At the DFT-LDA level, rhombohedral Pb5SSe2Te2 (space group R3m, no. 160) shows a minimum optical phonon frequency ω_min at the Γ point (imaginary modes negative) of 26.63 cm-1.

At the HSE06+D3(BJ) level, monoclinic MoSSe (space group Cm, no. 8) (under biaxial strain of +2.25% in the (100) plane, other dimensions fixed) shows a calculated minimum direct band gap of 1.768 eV, an energy relative to the unstrained structure of 16.04 meV per atom and an average of the two in-plane principal stresses (tension taken as positive) of 6.159 GPa.

According to MS-PBEl, trigonal WSi5C6 (space group P3m1, no. 156) has a formation energy per atom of -0.04 eV atom⁻¹.

At the r²SCAN level, trigonal In3Al3NP5 (space group P3m1, no. 156) (P = 4.5 GPa) shows a minimum optical phonon frequency ω_min at the Γ point (imaginary modes negative) of 37.66 cm-1.

At the GAM level, trigonal Al2NP (space group P3m1, no. 156) (biaxially strained by +0.8% in the (11-20) plane) shows a minimum optical phonon frequency ω_min at the Γ point (imaginary modes negative) of 162.7 cm-1.

According to HSE12s, Zr2TaCN (space group C2) has a DOS within ~0.2 eV of EF of 0.267 states/eV per atom.

At the vdW-DF3-opt2 level, SnSi2Ge2O9 (space group C2) shows a calculated band gap of 3.51 eV.

According to HSE, monoclinic Nb5Hf (space group C2/m, no. 12) has a formation energy per atom of 0.06 eV atom⁻¹.